{"formula": "gallium-doped germanium grown at 900 °C with a dopant concentration of 10^19 cm⁻³", "xc": "r2SCAN", "remark": "an upper limit", "log10 of the compensating charge per cm³": 12}
{"formula": "MoS2, doped with 10^20.5 cm⁻³ Ta, grown at 1100 °C with anion share 0.9", "xc": "r2SCAN", "remark": "an upper limit", "log10 of the compensating charge per cm³": 12}